Computed values

[LAK on r2SCAN geometries] amorphous InGaZnO4 of low density (4.75 g/cm³), O atom (bonded to 2 In and 1 Ga; 3.31 Å from the defect) at interstitial H (charge -1; as a hydroxyl; nearest metals In at 2.6 Å, Zn at 2.7 Å, In at 2.7 Å, Ga at 3.0 Å and Ga at 3.1 Å) (remark: such values missed their lab check; a learned potential made the glass; metals trap two of the electrons, and in HSE06 such forms are almost never as stable as charge +1): ¹⁷O quadrupole coupling constant (C_Q) = 5.02 MHz